Simulation summary

w-AlN, B–Zr complex (B(Al)–Zr(Al)), charge 0, spin 1/2, about C1 symmetry, nucleus: Al with 4 N at 1.85 to 1.90 Å, 3.25 Å from the atom with the most spin; DD-PBE0 on HSE06 geometries (remark: the isotropic part lacks core polarization); ²⁷Al Fermi contact coupling A_iso: 31.8 MHz; ²⁷Al anisotropic hyperfine constant b (A∥ = a + 2b): 1.83 MHz
θ-Al2O3 [C2/m, no. 12], Si–H complex (Si(Al)–H(i)), charge +1, spin 1/2, on the Al site with 4 O at a mean 1.77 Å, about C1 symmetry, nucleus: Al with 6 O at 1.86 to 1.99 Å, 4.0 Å from the atom with the most spin; HSE (remark: this charge is never the stable one; the isotropic part lacks core polarization); ²⁷Al Fermi contact coupling A_iso: 19.1 MHz; ²⁷Al anisotropic hyperfine constant b (A∥ = a + 2b): 1.58 MHz